Simulation summary

compound; system; theory; remark; shortest Zn–O bond length [Å]; maximum bond distance r_max(Zn–O) [Å]
bare amorphous InGaZnO4; "surface Zn atom (bonded to 4 O; 1.7 Å below the adsorbate-free surface's top heavy atom) beside reacted ZnMe2 (split into CH3Zn (on O) and CH3 (on In)), coverage 0.86 per nm²"; r²SCAN+rVV10; "one small patch, and a learned potential made the glass; other products may be lower"; 1.86; 2.27